Simulation summary

With PBE+D3(BJ), we obtain for orthorhombic V2WMoS8 (space group No. 25) a longest distance from Mo to its first shell of neighbours of 2.387 Å.
Calculations on Pb3S2Se (space group I4/mmm) with GGA-PBEsol yield an elastic constant C33 of 143.8 GPa, an elastic constant C44 of 18.44 GPa, a Poisson's ratio (Hill average) of 0.267, a longitudinal speed of sound in a polycrystal of 3.539 km/s, a transverse speed of sound in a polycrystal of 1.994 km/s and an elastic Debye temperature of 221.2 K.
With GGA-PBEsol, we obtain for Hf3Al3C5 (space group P63/mmc) (-0.5% biaxial strain in the (0001) plane) a strain normal to the (0001) plane of 0.256 %.
With GGA-PBEsol, we obtain for hexagonal Sr2Pd5Cd5 (space group No. 187) (biaxially strained by +2.4% in the (0001) plane) a density of states within about 0.4 eV of the Fermi level of 0.420 states/eV per atom and a mean in-plane stress, positive in tension of 2.601 GPa.
With PET-MAD-S 1.6 (machine-learned potential), we obtain for monoclinic HfTaVC3 (space group No. 15) a volume of 10.8 Å³/atom.
Calculations on trigonal TiW3Al2C2 (space group No. 164) (0% unlike-species pairs, P-3m1 ordering) with AM05 yield a density of states within about 0.4 eV of the Fermi level of 0.491 states/eV per atom.
Calculations on trigonal Rb2ZnCoCl6 (space group No. 164) with SevenNet-l3i5 (machine-learned potential) yield an energy of formation of -1.35 eV/atom.
With PBE+U, we obtain for orthorhombic Co2S2O9 (space group No. 43) a lattice constant a of 7.012 Å, a lattice constant b of 26.37 Å and a lattice constant c of 7.089 Å.